Within PBEsol, AlGeLi (No. 216) is found to have a Hill-averaged Poisson ratio of 0.163, a longitudinal acoustic velocity (polycrystalline average) of 6.225 km/s, a polycrystalline transverse sound velocity of 3.951 km/s and a θ_D^el of 497.3 K.
Within PBEsol, ordered Cd0.5Mg0.5S (No. 160) is found to have an elastic stiffness constant C33 of 92.83 GPa, an elastic stiffness constant C44 of 15.20 GPa, a Hill-averaged Poisson ratio of 0.365, a longitudinal acoustic velocity (polycrystalline average) of 4.843 km/s, a polycrystalline transverse sound velocity of 2.235 km/s and a θ_D^el of 261.1 K.